- Ca$_{2}$O$_{6}$SnTi (space group P4/mmm): BLYP (remark: doubtful: the k-points may have missed a band edge, or a crossing of bands) calculated band gap 2.61 eV
- In3AlGa2N6 (space group P31m): r²SCAN calculated band gap 0.95 eV